{"compound": "Zr4S5Se3", "space_group": "Cm, #8", "method": "MACE-MPA-0 (machine-learned potential)", "mean atomic volume [Å3/atom]": 25.5}
{"compound": "MoS2", "system": "sheet", "method": "r²SCAN", "E_vac − E_VBM [eV]": 6.11}
{"compound": "zirconium monocarbide", "space_group": "P63/mmc, #194", "method": "PBE", "density of states at the Fermi level [states/eV per atom]": 0.149, "mean Fermi velocity ⟨v_F⟩ [10⁵ m/s]": 6.611}
{"compound": "Mg3NH3", "space_group": "Pm-3m, #221", "method": "WC", "computed bandgap energy [eV]": 3.15}
{"compound": "InAlSb2", "space_group": "R3m, #160", "system": "shear strain of +4.5% between the [1-100] and [0001] directions", "method": "PBEsol+D3", "remark": "without LO-TO splitting", "highest Γ-point phonon frequency [1/cm]": 317}
{"compound": "Mo2S3Te", "space_group": "Imm2, #44", "system": "uniaxially strained by -1.6% along [100]", "method": "LDA", "remark": "doubtful: the gap is so narrow that the bands may be inverted", "orientationally averaged effective hole mass (harmonic average) [m₀]": 1.331}
{"compound": "HfZrN2", "space_group": "P-6m2, #187", "method": "PBE", "remark": "doubtful", "mean Fermi velocity ⟨v_F⟩ [10⁵ m/s]": 5.674}
{"compound": "WVS2Se2", "space_group": "P-6m2", "system": "+2% uniaxial strain along [1-100]", "method": "PBE+D3(BJ)", "mean ε_trans [%]": -0.379}
{"compound": "t-zirconium oxide", "method": "PBEsol", "compression modulus [GPa]": 189, "lab value": "ZrO2 (phase not stated): bulk modulus = 212 GPa"}
{"compound": "In4Se3S", "system": "two-dimensional crystal", "method": "HSE06@PBE", "remark": "doubtful", "E_vac − E_VBM [eV]": 6.42}
{"compound": "ScLuBiAlO6", "space_group": "R3, #146", "method": "PBE", "mean atomic volume [Å3/atom]": 12.5}
{"compound": "Ta2Te3Se", "space_group": "P3m1, #156", "method": "LDA", "mean atomic volume [Å3/atom]": 23.7}
{"compound": "LiCaP", "space_group": "P-62m", "system": "-1% biaxial strain in the (0001) plane", "method": "HSE06@PBE", "computed bandgap energy [eV]": 2.30}
{"compound": "NaCaBr3", "space_group": "Pm-3m, #221", "method": "TPSS", "average electron effective mass [m₀]": 0.44}
{"compound": "CrB-type SrSi", "space_group": "Cmcm", "system": "+2.4% biaxial strain in the (100) plane, other dimensions held", "method": "LDA (VWN)", "D(E) averaged from about 0.2 eV below to about 0.2 eV above E_F [states/eV per atom]": 0.394}
{"compound": "ZrGe3O8", "space_group": "Cm, #8", "method": "PW91", "remark": "doubtful: it includes the strain energy of another functional's geometry", "E_f [eV/atom]": -1.88}